At the optB86b-vdW level, Ga4Sb3As (P3m1) shows a volume of 27.8 Å³/atom.